* La4AuO7 [C2/m]: DFT (r2SCAN) bulk modulus 118 GPa
* Ba2GeSi [Amm2]: DFT (r2SCAN) plasma frequency 1.75 eV, rms Fermi velocity 3.34 ×10⁵ m/s, resistivity times mean free path 57.1 ×10⁻¹⁶ Ω m², lowest plasma frequency 1.20 eV, highest plasma frequency 2.19 eV, resistivity times mean free path along best axis 36.6 ×10⁻¹⁶ Ω m²
* Mn3VTe8 [R-3m]: r2SCAN+rVV10 bulk modulus 32 GPa
* LaAu2O4 [No. 88]: DFT (r2SCAN) electron mass (in the ab plane) 6.8 m_e, electron mass (along c) 5.8 m_e
* Sr2AcAlO5 [I4/mcm]: DFT (r2SCAN) volume 14.4 Å³ per atom
* ScCuGa2 [Pnma]: DFT (r2SCAN) absorption of a small sphere in water (400 to 700 nm) 11 μm²/μm³, absorption of a small sphere in water (700 to 1350 nm) 3.3 μm²/μm³
* Tl2PbZrSe4 [No. 15]: r2SCAN+rVV10 nearest neighbours (Zr–Se) 2.67 Å, nearest neighbours (Pb–Se) 3.04 Å, nearest neighbours (Tl–Se) 3.16 Å
* C6H6O7 [No. 19]: r2SCAN+rVV10 shifted to the HSE06 gap refractive index at long wavelengths 1.60, electronic permittivity 2.55, refractive index at 589 nm 1.61, birefringence at long wavelengths 0.150, birefringence at 589 nm 0.158, Abbe number 62
* NiGa2CrO6 [No. 15]: r2SCAN+U net moment 0.40 μB per atom
* NHS7 [No. 62]: r2SCAN+rVV10 quadrupole coupling size (H) 0.233 MHz, highest NQR line (H) 0.184 MHz
* RbAg2AuS2 [No. 12]: r2SCAN+rVV10 mean electron mass 0.47 electron masses
* EuPb3 [No. 221]: DFT (r2SCAN) log moment slope with log volume 0.02, hydrostatic bulk modulus 43.4 GPa